Calculations on the reaction cyclo[C(CH2CH3)CH2CH2CHCH]* → EtCpH* + H* on Ru(0001) (EtCpH: 1-ethylcyclopentadiene) with rev-vdW-DF2 (remark: this method missed its lab check) yield an activation energy from the adsorbed reactant of 0.41 eV.